Task: estimate the r2SCAN meta-GGA result for CaAl2Se2S2 (space group P-4) (remark: doubtful).
Answer: reciprocal of the direction-averaged inverse hole effective mass 1.202 mₑ

Task: estimate the PBEsol+D3(BJ) result for C4H8N2O2Se (space group P-1) (-1% biaxial strain in the (010) plane) (remark: doubtful: the cell may not be fully relaxed).
Answer: reciprocal of the direction-averaged inverse hole effective mass 3.734 mₑ

Q: What does r2SCAN meta-GGA give for F2 La2 O1 Se1 (space group R-3m) (P = 12 GPa)?
A: The reciprocal of the direction-averaged inverse hole effective mass is 1.251 mₑ.

Q: What does DFT (PBEsol) give for Br5 Cl1 Cs2 Ge1 (space group I4mm) (remark: doubtful)?
A: The reciprocal of the direction-averaged inverse hole effective mass is 1.109 mₑ.

Q: What does r2SCAN+D3(BJ) give for Bi1 In1 Se2 Te1 (space group R-3m)?
A: The reciprocal of the direction-averaged inverse hole effective mass is 0.779 mₑ.

Task: estimate the r2SCAN meta-GGA result for BaAl2ZrO6 (space group P21/c).
Answer: reciprocal of the direction-averaged inverse hole effective mass 1.507 mₑ

Q: What does rSCAN give for N1 Nb1 O2 Pb1 (space group P4/mmm) (remark: doubtful: the gap is so narrow that the bands may be inverted)?
A: The reciprocal of the direction-averaged inverse hole effective mass is 0.337 mₑ.

Q: What does r2SCAN+D3(BJ) give for Cl1 H2 I3 La1 Sc1 (space group P3m1)?
A: The reciprocal of the direction-averaged inverse hole effective mass is 2.036 mₑ.